DFT results

Formula	System	Method	Remark	Stable charge across the gap of amorphous InGaZn4O7 [e]
interstitial Ga near the a-Al2O3/a-InGaZn4O7 interface	0.2 Å into the amorphous Al2O3 from interface 1, bonded to 4 O at charge +3, bonded to 3 O + 2 Zn at charge +1	HSE	one site in one model; shallow levels aren't counted; includes a wider rearrangement of the stack; the defect moves or rebonds away from this site; its depth differs with its charge	3